InBa₃Ge (Fmmm) was studied in r2SCAN, where its mean Bader charge on barium atoms equals 1.08 e, its mean Bader charge on indium atoms equals -1.43 e and its mean Bader charge on germanium atoms equals -1.81 e.

Within r2SCAN+rVV10, C10H10ClN3O2S (Cc) is found to have a mean Bader charge on carbon atoms of 0.13 e, a mean Bader charge on hydrogen atoms of 0.15 e, a mean Bader charge on oxygen atoms of -1.39 e, a mean Bader charge on nitrogen atoms of -1.03 e, a mean Bader charge on sulfur atoms of 3.27 e and a mean Bader charge on chlorine atoms of -0.14 e.

Sn₂Cs₂ICl₅ (Amm2) was studied in r2SCAN+rVV10, where its mean Bader charge on cesium atoms equals 0.88 e, its mean Bader charge on tin atoms equals 1.27 e, its mean Bader charge on iodine atoms equals -0.62 e and its mean Bader charge on chlorine atoms equals -0.74 e.

Within r2SCAN, TiZrHf₂N (P4/mmm) is found to have a mean Bader charge on hafnium atoms of 0.53 e, a mean Bader charge on zirconium atoms of 0.83 e, a mean Bader charge on titanium atoms of 0.23 e and a mean Bader charge on nitrogen atoms of -2.12 e.

Within r2SCAN, MgIn₂B₂O₆ (P1̄) is found to have a mean Bader charge on magnesium atoms of 1.79 e, a mean Bader charge on indium atoms of 1.38 e, a mean Bader charge on boron atoms of 2.40 e and a mean Bader charge on oxygen atoms of -1.56 e.

Within r2SCAN, Cu₄PtPd₇ (P1̄) is found to have a mean Bader charge on palladium atoms of -0.11 e, a mean Bader charge on platinum atoms of -0.30 e and a mean Bader charge on copper atoms of 0.27 e.

Within r2SCAN, CrGaBiO₆ (P4₂nm) is found to have a mean Bader charge on bismuth atoms of 2.63 e, a mean Bader charge on gallium atoms of 2.05 e, a mean Bader charge on chromium atoms of 2.12 e and a mean Bader charge on oxygen atoms of -1.13 e.

Within r2SCAN, Sc16O15 (R-3m) is found to have a mean Bader charge on scandium atoms of 1.51 e and a mean Bader charge on oxygen atoms of -1.60 e.

PdYAs (P6̄2m) was studied in r2SCAN, where its mean Bader charge on yttrium atoms equals 1.74 e, its mean Bader charge on palladium atoms equals -0.60 e and its mean Bader charge on arsenic atoms equals -1.14 e.

C₈H₈N₂S (P1̄) was studied in r2SCAN+rVV10, where its mean Bader charge on carbon atoms equals 0.20 e, its mean Bader charge on hydrogen atoms equals 0.08 e, its mean Bader charge on nitrogen atoms equals -1.28 e and its mean Bader charge on sulfur atoms equals 0.33 e.

Within r2SCAN, BiIr₂Mg₈ (Cm) is found to have a mean Bader charge on magnesium atoms of 1.47 e, a mean Bader charge on iridium atoms of -4.60 e and a mean Bader charge on bismuth atoms of -2.56 e.

La2Ir3Ge5 (Ibam) was studied in r2SCAN, where its mean Bader charge on lanthanum atoms equals 1.59 e, its mean Bader charge on iridium atoms equals -1.12 e and its mean Bader charge on germanium atoms equals 0.04 e.

Within r2SCAN, Mn2Au (I4/mmm) is found to have a mean Bader charge on manganese atoms of 0.61 e and a mean Bader charge on gold atoms of -1.23 e.

GaAu₆Mg₂ (P4₂/mnm) was studied in r2SCAN, where its mean Bader charge on magnesium atoms equals 1.65 e, its mean Bader charge on gold atoms equals -0.66 e and its mean Bader charge on gallium atoms equals 0.67 e.

Within r2SCAN+U+rVV10, Cs2KCu2Cl6 (C2/m) is found to have a mean Bader charge on cesium atoms of 0.88 e, a mean Bader charge on potassium atoms of 0.85 e, a mean Bader charge on copper atoms of 0.75 e and a mean Bader charge on chlorine atoms of -0.69 e.

Within r2SCAN+U, V₄CrCoO₁₂ (P1) is found to have a mean Bader charge on cobalt atoms of 1.49 e, a mean Bader charge on chromium atoms of 1.95 e, a mean Bader charge on vanadium atoms of 2.28 e and a mean Bader charge on oxygen atoms of -1.05 e.

Within r2SCAN, Zn₂Rb₅FrO₅ (Cm) is found to have a mean Bader charge on francium atoms of 0.78 e, a mean Bader charge on rubidium atoms of 0.80 e, a mean Bader charge on zinc atoms of 1.06 e and a mean Bader charge on oxygen atoms of -1.38 e.

Ga₄Ir₂CoSc (R3̄m) was studied in r2SCAN, where its mean Bader charge on scandium atoms equals 1.58 e, its mean Bader charge on cobalt atoms equals 0.03 e, its mean Bader charge on iridium atoms equals -1.47 e and its mean Bader charge on gallium atoms equals 0.33 e.

AlMnBr₆ (C2/m) was studied in r2SCAN+U+rVV10, where its mean Bader charge on manganese atoms equals 1.42 e, its mean Bader charge on aluminum atoms equals 2.36 e and its mean Bader charge on bromine atoms equals -0.63 e.

SnPt₁₅Mg₄ (P4/mmm) was studied in r2SCAN, where its mean Bader charge on magnesium atoms equals 1.66 e, its mean Bader charge on platinum atoms equals -0.53 e and its mean Bader charge on tin atoms equals 1.23 e.

Within r2SCAN, Ga₂CoLa₆ (P6̄2m) is found to have a mean Bader charge on lanthanum atoms of 0.78 e, a mean Bader charge on cobalt atoms of -1.57 e and a mean Bader charge on gallium atoms of -1.54 e.

Within r2SCAN, Nb₁₀Si₆C (P3̄1m) is found to have a mean Bader charge on niobium atoms of 0.95 e, a mean Bader charge on silicon atoms of -1.28 e and a mean Bader charge on carbon atoms of -1.80 e.

Fe₃CaN₃ (P2₁/m) was studied in r2SCAN, where its mean Bader charge on calcium atoms equals 1.49 e, its mean Bader charge on iron atoms equals 1.01 e and its mean Bader charge on nitrogen atoms equals -1.50 e.

Within r2SCAN, La2P4O13 (C2/c) is found to have a mean Bader charge on lanthanum atoms of 2.34 e, a mean Bader charge on phosphorus atoms of 3.89 e and a mean Bader charge on oxygen atoms of -1.56 e.

Within r2SCAN, Au₅Ag (Cm) is found to have a mean Bader charge on silver atoms of 0.27 e and a mean Bader charge on gold atoms of -0.05 e.

Ga₄Cu₆Sr (P6̄m2) was studied in r2SCAN, where its mean Bader charge on strontium atoms equals 1.34 e, its mean Bader charge on copper atoms equals -0.19 e and its mean Bader charge on gallium atoms equals -0.05 e.

Sn₆V₆Nb (P6/mmm) was studied in r2SCAN, where its mean Bader charge on niobium atoms equals 0.78 e, its mean Bader charge on vanadium atoms equals 0.57 e and its mean Bader charge on tin atoms equals -0.70 e.

Within r2SCAN+rVV10, KFrI₂ (R3̄m) is found to have a mean Bader charge on francium atoms of 0.81 e, a mean Bader charge on potassium atoms of 0.83 e and a mean Bader charge on iodine atoms of -0.82 e.

Within r2SCAN+rVV10, Al₂SrSe₄ (Cccm) is found to have a mean Bader charge on strontium atoms of 1.57 e, a mean Bader charge on aluminum atoms of 2.23 e and a mean Bader charge on selenium atoms of -1.51 e.

Rh₂LiGe (Fm3̄m) was studied in r2SCAN, where its mean Bader charge on lithium atoms equals 0.84 e, its mean Bader charge on rhodium atoms equals -0.60 e and its mean Bader charge on germanium atoms equals 0.36 e.

Within r2SCAN, PtPd₂Ni₃ (P1̄) is found to have a mean Bader charge on nickel atoms of 0.29 e, a mean Bader charge on palladium atoms of -0.20 e and a mean Bader charge on platinum atoms of -0.48 e.

Within r2SCAN, PtHgSr₃O₆ (R3̄c) is found to have a mean Bader charge on strontium atoms of 1.61 e, a mean Bader charge on mercury atoms of 0.84 e, a mean Bader charge on platinum atoms of 1.47 e and a mean Bader charge on oxygen atoms of -1.19 e.